Calculated properties

DFT-r2SCAN run on Cs2SrCdAs2 (space group P-4m2), Ge substituting for As, 1 in 16 finished: substitution energy = 1.91 eV
DFT-r2SCAN run on AgPd4La2Si3 (space group P-4m2, tetragonal), Cu substituting for Pd (site 2 of 3), 1 of 16 replaced finished: substitution energy = 0.98 eV
SG4 run on YMg15 (space group P-6m2, hexagonal), Cd substituting for Mg (site 1 of 5), 1 of 45 replaced finished: substitution energy = -0.23 eV
MACE-MPA-0 (machine-learned potential) run on Cu2HgSnS2Te2 (space group Fmm2), Zn substituting for Hg, 1 in 4 finished: substitution energy = -0.82 eV
DFT-PBEsol run on LiNbO2 (lithium niobite) (space group P63/mmc, hexagonal), Zn substituting for Li, 1 of 8 replaced finished: substitution energy = 4.49 eV
DFT-PBEsol run on SiGe (space group Imm2, orthorhombic), Sn substituting for Ge (next to 4 Si), 1 of 16 replaced finished: substitution energy = 0.41 eV
DFT-PBEsol run on NiPt7 (space group Fm-3m, cubic), Co substituting for Ni, 1 of 4 replaced finished: substitution energy = -0.05 eV
DFT-r2SCAN run on Hf5Si3 (space group P63/mcm, hexagonal), Mg substituting for Hf (15-fold site), 1 of 20 replaced finished: substitution energy = 1.42 eV
DFT (LDA) run on Cs3As (cesium arsenide) (space group P63cm, hexagonal), S substituting for As, 1 of 6 replaced (remark: doubtful: it includes the strain energy of another functional's geometry) finished: substitution energy = -1.59 eV
PET-OMat-S (machine-learned potential) run on ZnCu2GeTe4 (space group I-4, tetragonal), Cr substituting for Cu (site 2 of 2), 1 of 8 replaced finished: substitution energy = 0.82 eV
r2SCAN+SOC run on Sn3Si4C3 (space group P1, triclinic), Ge substituting for C (site 3 of 3), 1 of 9 replaced (remark: doubtful: it includes the strain energy of another functional's geometry) finished: substitution energy = -0.34 eV
DFT-r2SCAN run on Cr5Nb3N4 (space group P4mm, tetragonal), vanadium substituting for Cr (site 2 of 5), 1 of 20 replaced (remark: doubtful) finished: substitution energy = -0.63 eV
MACE-MPA-0 (machine-learned potential) run on SnY2N (space group P63/mmc, hexagonal), C substituting for N, 1 of 8 replaced finished: substitution energy = 2.36 eV
DFT-r2SCAN run on IrGe4 (space group P3121), Au substituting for Ir, 1 in 6 finished: substitution energy = 1.90 eV
DFT-HSE06 run on D019 Ir3W (space group P63/mmc, hexagonal), Pt substituting for W, 1 of 6 replaced (remark: doubtful: it includes the strain energy of another functional's geometry) finished: substitution energy = 2.30 eV
PET-OMat-S (machine-learned potential) run on Ga2MgCa (space group Fm-3m, cubic), Zn substituting for Mg, 1 of 8 replaced finished: substitution energy = 0.36 eV
r2SCAN+SOC run on Cu3SrO4 (space group Pm-3n, cubic), Ga substituting for Cu, 1 of 12 replaced finished: substitution energy = -1.70 eV
DFT-r2SCAN run on rock-salt titanium nitride (space group Fm-3m, cubic), Sb substituting for Ti, 1 of 27 replaced (remark: doubtful: two programs disagree under PBEsol) finished: substitution energy = 7.99 eV
GAM run on HgAg2GeS4 (space group I-42m, tetragonal), O substituting for S, 1 of 16 replaced (remark: doubtful: it includes the strain energy of another functional's geometry) finished: substitution energy = -0.73 eV
DFT-PBEsol run on ZrPd2Si2 (space group I4/mmm), Ge substituting for Si, 1 in 10 finished: substitution energy = 0.58 eV
DFT-r2SCAN run on SnGe6Se3Te4 (space group Cm, monoclinic), In substituting for Sn, 1 of 4 replaced (remark: doubtful: it includes the strain energy of another functional's geometry) finished: substitution energy = -0.04 eV
r2SCAN+D3(BJ) run on MoWTa2Se8 (space group P3m1, trigonal), Sb substituting for Ta (site 2 of 2), 1 of 6 replaced (remark: doubtful: it includes the strain energy of another functional's geometry) finished: substitution energy = 4.20 eV
PET-OMAD-S (machine-learned potential) run on Sn6GaIn8 (space group R-3, rhombohedral), Cd substituting for In (13-fold site), 1 of 16 replaced finished: substitution energy = 0.05 eV
PET-OMAD-S (machine-learned potential) run on beta-W-type InNb3, Na substituting for In, 1 of 8 replaced finished: substitution energy = 3.28 eV
DFT-PBEsol run on In3Pd12Hf (space group P4/mmm, tetragonal), Ag substituting for Pd (site 2 of 5), 1 of 24 replaced finished: substitution energy = 0.19 eV
OFR2 run on AlTiN2 (space group I-42d, tetragonal), Zn substituting for Al, 1 of 8 replaced (remark: doubtful: it includes the strain energy of another functional's geometry) finished: substitution energy = 1.34 eV
DFT-r2SCAN run on beta-gadolinium molybdate (space group P-421m, tetragonal), N substituting for O (site 3 of 4), 1 of 24 replaced (remark: doubtful: it includes the strain energy of another functional's geometry) finished: substitution energy = 5.06 eV
DFT-r2SCAN run on Al7Ag2Y3 (space group C2/m, monoclinic), Sn substituting for Al (6-fold site), 1 of 21 replaced finished: substitution energy = 0.44 eV
mBEEF run on PtNi3Si4 (space group P21/m), Sn substituting for Si (next to 6 Ni and 2 Si), 1 in 16 (remark: doubtful: it includes the strain energy of another functional's geometry) finished: substitution energy = 0.83 eV
vdW-DF3-opt2 run on Si4Ge3Sn (space group C2, monoclinic), C substituting for Sn, 1 of 6 replaced (remark: doubtful: it includes the strain energy of another functional's geometry) finished: substitution energy = 0.53 eV
rVV10 run on Al2NiNb (space group P4/mmm, tetragonal), Si substituting for Al, 1 of 16 replaced (remark: doubtful: it includes the strain energy of another functional's geometry) finished: substitution energy = 0.49 eV
DFT-r2SCAN run on AuPd6Pt (space group P4/mmm, tetragonal), Ni substituting for Pt, 1 of 4 replaced finished: substitution energy = -0.11 eV